DFT results

1. Sr2Ca7N6 (Cm), (100) surface plane: r2SCAN meta-GGA (remark: may be polar) surface energy 0.7 J/m²
2. TaPt5 (Cmmm), no spin: r2SCAN meta-GGA density 20.58 g/cm³, cohesive energy 6.63 eV/atom, states at Fermi level 0.679 per eV per atom
3. YFe2O5 (Pbam): r2SCANh calculated least direct gap 2.12 eV, density 5.38 g/cm³, energy above competing phases 32 meV/atom
4. LuFe2P2 (I4/mmm): r2SCAN meta-GGA bulk modulus 181 GPa
5. Al2CS (Pmc21): r2SCAN meta-GGA bulk modulus 119 GPa
6. Li4C24O15N4H24Te (P1): r2SCAN+D4 formation energy -0.5 eV per atom
7. Mg2MnN2 (C2/m), (010) surface plane: r2SCAN+rVV10 ionization energy 4.0 eV
8. NaZr4Cu2Si4P2Se2Cl (I4/mmm): r2SCAN+rVV10 mean surface energy of the equilibrium shape 0.50 J/m², share of the equilibrium shape on its main form of face 76 %, flatness of the equilibrium shape 6.8, elongation of the equilibrium shape 1, sphericity of the equilibrium shape 0.54, formation energy of a 5 nm particle -0.977 eV per atom